Computed values

Formula & Space group & System & Functional & Remark & Hole mass (harmonic mean over directions) [m_e] \\
\hline
Mg$_{3}$Y$_{2}$As$_{4}$ & P$\bar{4}$3m & +1.5% biaxial strain in the (001) plane & mBJ & - & 0.607 \\
GeSn$_{2}$N$_{4}$ & P2$_{1}$/m & -1% uniaxial strain along [001] & AM05 & doubtful & 5.104 \\